Calculated properties

DFT (r2SCAN) predicts that a Ga atom (bonded to 4 O; 3.97 Å from the defect) (the higher in shift of 2 such) at interstitial H (charge -1; as H on metal; nearest metals Zn at 1.6 Å, In at 1.8 Å, Ga at 2.5 Å, Zn at 3.0 Å and In at 3.2 Å) in amorphous phase of InGaZnO4 (270 K/ps quench) (remark: not checked against measurements; a learned potential made the glass; usually not the lowest form at this charge; without the cell's charged background, about 0.2 eV higher per unit of positive charge; with the core hole its sign may differ) has an initial-state Ga 1s core-level binding energy shift relative to the Ga average in the defect-free film of -0.20 eV and an initial-state Ga 1s core-level binding energy shift relative to the same atom in the defect-free structure of -0.05 eV.